Calculated properties

Compound & System & Theory & Remark & Computed gap of the cell at Γ (before the molecule comes) [eV] & Computed gap of the cell at Γ (with the molecule beside it, before it reacts) [eV] & Computed gap of the cell at Γ (in the product) [eV] \\
\hline
methylated silica glass (SiCOH) with three Si atoms per methyl group (simulation cell Si$_{30}$C$_{10}$O$_{55}$H$_{30}$) & reaction Si-O + HCl → Si-Cl + H-O of one molecule with one Si-O bond, site selected as typical, Si–O distance 1.63 Å, first shell of 3 O and 1 C for the attacked Si and 2 Si for the leaving O, Si–O–Si = 144° & r²SCAN+rVV10 & the glass is a bond-switching model & 6.27 & 6.18 & 6.19 \\